When S on a lattice site (S(C)) in diamond (C) (charge +1, spin 1/2, about C3v symmetry, nucleus: C with 3 C at 1.52 to 1.54 Å and 1 S at 1.69 Å, 1.69 Å from the atom with the most spin, mean of 3 alike) is calculated with DD-PBE0 on HSE06 geometries, the isotropic HFCC for ¹³C is 54.0 MHz, the b(¹³C) (where A∥ = a + 2b) is 5.18 MHz and the spin density integrated over the atom's Voronoi cell is 0.053 electrons.

We ran DD-PBE0 on HSE06 geometries on Be on Si's site next to Cl on C's site in 4H-SiC in P63mc (4H polytype, charge 0, spin 1/2, on the hexagonal site of C and the quasi-cubic site of Si, about C1 symmetry, nucleus: C with 4 Si at 1.83 to 1.90 Å, 1.83 Å from the atom with the most spin, the lower in isotropic coupling's size of 2 such) and found that its isotropic HFCC for ¹³C is 22.7 MHz, its b(¹³C) (where A∥ = a + 2b) is 2.23 MHz and its spin density integrated over the atom's Voronoi cell is 0.030 electrons.